{"formula": "Cu(dmap)2* → Cu(CH3N(CH3)CH2CH(CH2)O)(dmap)* + H* on the Al-terminated θ-CuAl2(001) slab precovered with 2.7 adsorbed CH3CH(CH2)CH3 per nm²", "case": "1.83 nm² cell, dmap: 1-dimethylamino-2-propoxide", "xc": "harmonic transition-state theory on r2SCAN+rVV10//rev-vdW-DF2", "remark": "the same calculation in rev-vdW-DF2 missed its lab check on clean surfaces' barriers; the surface itself rearranges; the layer rearranges into a higher form than its reference, and a lower one may exist; the search may have missed a lower arrangement of the layer; any barrier to entering the layer is left out; may be too fast, as any rise to the separated fragments isn't counted", "log₁₀ of the reaction probability per gas-surface collision at 300 °C, without blocking by the layer": 0.0}
{"formula": "(001)-oriented anatase TiO2 after surface hydroxylation (4.7 × 10¹⁴ terminal OH groups/cm²)", "case": "Si atom (in Cl5Si2; bonded to 2 Cl and Si, and to O of the surface) of the adsorbed product of the step O-H* + Si2Cl6 → O-Si(SiCl3)Cl2* + HCl (SiCl3 = trichlorosilyl), θ = 0.78 nm⁻²", "xc": "PBEsol ΔSCF on r2SCAN+rVV10 geometries", "remark": "its lab check passed, but had no case like this; the real surface's full reconstruction is left out; the product may have lower forms", "Si 2p3/2 core-level binding energy (CLBE, from the surface's pre-adsorption vacuum level, aligned to one measured peak) [eV]": 107.59}
{"formula": "strontium-doped HfO2 in the polar Pca2_1 phase, Sr on 6.25% of cation sites with compensating V_O on 3.12% of O sites", "case": "ε = 0% (biaxial), (001) film, Hf30Sr2O62 SQS supercell, uniform P reversal, oxygen moving across the cation planes via a Pbcm structure", "xc": "r2SCAN", "remark": "not checked against measurements", "switching barrier E_b [meV per formula unit]": 154.6, "E_reversed − E_initial (dopants fixed in place) [meV per formula unit]": 0.0, "half of the polarisation reversal 2P_s along the c-axis [μC/cm2]": 64.4}
{"formula": "amorphous In-Zn oxide (In:Zn = 1:3)", "case": "Zn atom (neighbours O at 1.93, 1.94 and 2.00 Å; H at 1.61 Å; nearest metal Zn at 2.51 Å; 1.61 Å from the defect) at an O vacancy holding one H (charge 0; as H on metal; the missing O was bonded to 1 In and 3 Zn; nearest metals Zn at 1.6 Å, In at 2.1 Å, Zn at 2.1 Å, Zn at 2.1 Å and Zn at 3.1 Å)", "xc": "r2SCAN", "remark": "not checked against measurements; a learned potential made the glass; it may ionize in a larger cell; the isotropic part lacks core polarization; this form is never the stable one in HSE06", "⁶⁷Zn isotropic hyperfine parameter A_iso [MHz]": 20.0, "smallest-magnitude principal value of the ⁶⁷Zn hyperfine tensor [MHz]": 16.2, "⁶⁷Zn hyperfine tensor eigenvalue of second-largest magnitude [MHz]": 18.6, "⁶⁷Zn hyperfine principal value (largest in magnitude) [MHz]": 25.0}
{"formula": "amorphous phase of In-Ga-Zn-O with 5:1:3 cation stoichiometry", "case": "O atom (bonded to 2 In and 1 Zn; 3.67 Å from the defect) at interstitial H (charge +1; as a hydroxyl; nearest metals Ga at 2.5 Å, In at 2.6 Å, In at 2.6 Å, In at 2.9 Å and In at 3.1 Å)", "xc": "HSE06 on r2SCAN geometries", "remark": "such values missed their lab check; a learned potential made the glass", "C_Q (e²qQ/h) of ¹⁷O [MHz]": 4.63}
{"formula": "bare CoSi2(111), ending in a Si-Co-Si trilayer", "case": "ordered monolayer of the amine C6H7N (R-NH2 → RNH2*, R = phenyl)", "xc": "optB88-vdW on rev-vdW-DF2 geometries", "remark": "not checked against measurements; a small difference, which magnifies errors; at one density or more, not every molecule is bonded to the surface", "ΔE_rxn per additional molecule for a coverage change from 3.28 to 4.10 nm⁻² (exothermic if negative) [eV]": -0.6}
{"formula": "gas-phase dissociative ionization e⁻ + BMe2(NiPr2) → BMe(NiPr2) + CH3⁺ + 2 e⁻", "xc": "r2SCAN-D4//ωB97X-D3(BJ)", "remark": "not checked against measurements", "thermodynamic energy threshold E_thr at 0 K [eV]": 13.99}
{"formula": "a-InGaZnO4 model prepared by cooling at 3 K/ps", "case": "O atom (bonded to 1 In, 1 Ga and 2 Zn; 3.11 Å from the defect) at an O vacancy (charge +2; the missing O was bonded to 1 In, 1 Ga and 1 Zn; nearest metals In at 2.1 Å, Ga at 2.4 Å, Zn at 2.7 Å, Ga at 3.6 Å and Ga at 3.7 Å)", "xc": "r2SCAN", "remark": "not checked against measurements; a learned potential made the glass; includes a lasting rearrangement of the glass; without the cell's charged background, about 0.2 eV higher per unit of positive charge; with the core hole its sign may differ", "ΔE_B(O 1s, initial state) with respect to the pristine-film O average [eV]": 0.47, "initial-state ΔBE(O 1s) vs. the same atom without the defect [eV]": 0.00}
{"formula": "clean Rh(111) surface", "case": "Mo atom (bonded to 5 Cl, and to 3 Rh of the surface) of intact adsorbed MoCl5, θ = 1.01 nm⁻²", "xc": "RPBE ΔSCF on r2SCAN+rVV10 geometries", "remark": "its lab check passed, but had no case like this; includes a rearrangement of the slab; its calibration, in a metal, may not carry over; about the mean of a spin-split line; less sure for a transition metal in a compound", "Mo 3d5/2 BE (vs. E_F, one-point calibration to experiment) [eV]": 228.60}
{"formula": "amorphous Ga-Zn-O with Ga:Zn = 1:5", "case": "Zn atom (bonded to 4 O; 3.42 Å from the defect) at an O vacancy (charge +2; the missing O was bonded to 4 Zn; nearest metals Zn at 2.1 Å, Zn at 2.6 Å, Zn at 2.7 Å, Zn at 2.8 Å and Zn at 3.4 Å)", "xc": "HSE06 on r2SCAN geometries", "remark": "such values missed their lab check; a learned potential made the glass; the sign means little, as η is near 1", "⁶⁷Zn C_Q [MHz]": 19.9}
{"formula": "MoF5(NiPr2)(g) dissociating to MoF5(g) and NiPr2(g)", "xc": "ωB97M-V//ωB97X-D3(BJ)", "remark": "not checked against measurements", "BDE(0 K) [eV]": 1.80}
{"formula": "Al-substituted ZnTe (F-43m, Zn-site dopant fraction 6.25%, dopant concentration 1.1×10²¹ cm⁻³)", "case": "periodic impurity array (q = 0), undoped r2SCAN+rVV10 latt. params., w/o SOC", "xc": "LAK on r2SCAN geometries", "remark": "not checked against measurements", "energy of the L valley above the CBM (undoped) [eV]": 0.256, "L-valley energy relative to the conduction band edge (doped minus undoped) [eV]": -0.010}
{"formula": "β-Ga2O3", "sg": "C2/m", "case": "Fe on Ga's site next to S on O's site, charge 0, spin 5/2, on the O site with 3 Ga at a mean 1.91 Å and the Ga site with 6 O at a mean 2.00 Å, about C1 symmetry, nucleus: O with 3 Ga at 1.86 to 2.10 Å and 1 Fe at 2.15 Å, 2.15 Å from the atom with the most spin", "xc": "HSE06", "net p-electron spin within the atom's projector augmented-wave sphere [electrons]": 0.056}
{"formula": "hexagonal La2O3", "case": "C at the La position, total spin moment of 1 μB in the -4 charge state and 0 μB in the -5 charge state", "xc": "DD-r2SCAN", "remark": "the same atoms are lower as another defect; an unsure charge correction; the host also self-traps holes; such values missed their lab check", "free-to-bound emission linewidth at 0 K (hole capture in charge state -5) [eV]": 0.43}
{"formula": "α-cristobalite SiO2(101) with 4.9 single silanols per nm²", "case": "reaction O-InMe2* + N2O → O-InMe(OMe)* + N2 (oxidant's insertion; following O-H* + InMe3 → O-InMe2* + CH4; the grafted In is bonded to one O and one OH of the surface), 1.63 nm² cell", "xc": "r2SCAN+rVV10", "final length of the In-O bond formed in the reaction [Å]": 2.03, "final length of the C-O bond formed in the reaction [Å]": 1.42}
{"formula": "theta-Al2O3", "sg": "C2/m", "case": "F on O's site next to Ga on Al's site, charge 0, spin 1/2, on the Al site with 4 O at a mean 1.77 Å and the O site with 3 Al at a mean 1.83 Å, about Cs symmetry, nucleus: F with 2 Al at 1.85 Å, part of the defect, 2.21 Å from the atom with the most spin", "xc": "r2SCAN on HSE06 geometries", "remark": "this charge is never the stable one; in a test radical the isotropic part was over 25% off the all-electron value", "Fermi contact hyperfine constant for ¹⁹F [MHz]": 1451, "anisotropic ¹⁹F hyperfine constant b (A∥ = a + 2b) [MHz]": 113}
{"formula": "diamond-cubic Ge", "sg": "Fd-3m", "case": "Ga–Bi defect pair (Ga(Ge)–Bi(Ge)), at the measured lattice, charge 0, atom: Bi with 1 Ga at 2.68 Å and 3 Ge at 2.68 Å, part of the defect", "xc": "HSE06 ΔSCF on r2SCAN geometries", "remark": "such values missed their lab check, which had only other elements; one k-point can split like atoms by about 0.3 eV; the frozen core may make Bi's shifts too large", "Bi 4f XPS chemical shift vs. Bi on the Ge site (q = +1) [eV]": -0.45}
{"formula": "amorphous In-Ga-Zn oxide (In:Ga:Zn = 2:2:1)", "case": "O atom (of a hydroxyl; neighbours Zn at 2.04 Å (which has 5 O), In at 2.23 Å (6 O), In at 2.38 Å (7 O); H at 0.970 Å; 0.97 Å from the defect) at interstitial H (charge +1; as a hydroxyl; nearest metals In at 2.5 Å, In at 2.7 Å, In at 2.7 Å, In at 2.7 Å and Zn at 2.7 Å)", "xc": "r2SCAN with half a core hole", "remark": "such values missed their lab check; a learned potential made the glass; includes a lasting rearrangement of the glass", "O K-edge absorption onset shift relative to the same atom without the defect [eV]": 2.57, "O K-edge NEXAFS centroid shift referenced to the same atom without the defect [eV]": 1.59}
{"formula": "first transition structure for solution-phase hydrolysis by water of the Si–N linkage of SiF3–NHSiH3, a silicon nitride cluster model", "case": "2 further explicit waters, in pure water, associative path; at this point: Si-O forms", "xc": "B3LYP-D4/C-PCM", "r(Si–N_leaving) [Å]": 1.674, "absolute value of the imaginary frequency [cm^-1]": 35, "silicon–oxygen separation along the forming bond [Å]": 3.023, "angle between the incoming and leaving groups at the reaction center [degrees]": 70}
{"formula": "bare monoclinic ZrO2(001)", "case": "ordered monolayer of the sulfonic acid C6H6O3S (R-SO3H → RSO3* + H*, R = phenyl, H* on a surface anion), 2.48 molecules per nm², 2 per cell", "xc": "r2SCAN+rVV10 on rev-vdW-DF2 geometries", "remark": "this kind of calculation missed its lab check; such changes were mostly too negative; the surface may rebuild to a lower form; includes a rearrangement of the surface", "work function change upon coating (vacuum level shift, no band bending) [eV]": -0.92}
{"formula": "4H-SiC", "sg": "P6_3mc", "case": "Ni at the Si position, 4H phase, Si h site, -2 charge state with 2 unpaired electrons, 1×10²⁰ defects per cm³, without scattering by free carriers, at 300 K in the relaxation time approximation", "xc": "r2SCAN + T-matrix and Boltzmann transport", "remark": "this method missed its lab check on dopants that give free carriers; the defect's scattering is probably a little low; leaves out scattering by the defect's spin or reorientation", "frequency at which the cumulative κ_L reaches 50% of its total [THz]": 2.5, "cutoff phonon mean free path for 50% accumulation of κ_lat [nm]": 1700}
{"formula": "β-Si3N4", "case": "C–Al defect pair (C(Si)–Al(Si)), total spin moment of 1 μB in the -2 charge state and 0 μB in the -3 charge state", "xc": "HSE06", "remark": "the pair isn't bound at some charges", "(2-/3-) CTL above the VBM [eV]": 4.66, "(2-/3-) CTL below the CBM [eV]": 1.10}
{"formula": "titanium nitride TiN", "sg": "Fm-3m", "case": "C interstitial, C on the N site with the host atom pushed off it, p(CH4) = p(H2) = 1 bar, assuming no compound formation", "xc": "RPBE on rescaled r2SCAN geometries", "remark": "not checked against measurements", "log10 of the carbon solubility (atoms per host atom) at 100 °C": -80.2, "log10 of the carbon solubility (atoms per host atom) at 400 °C": -41.9, "log10 of the carbon solubility (atoms per host atom) at 800 °C": -23.8}
{"formula": "the reaction Hf(NH3)F2* → Hf(NH2)(HF)F* on Hf/N-terminated HfN(100)", "xc": "r2SCAN+rVV10//rev-vdW-DF2", "remark": "this method puts whole depositions too far uphill", "energy of reaction with all species adsorbed separately [eV]": 1.47}